Simulation summary

Calculations on Sr<sub>2</sub>PtSe (R-3m, #166) with GW (G0W0 from r2SCAN) yield a calculated band gap of 2.03 eV.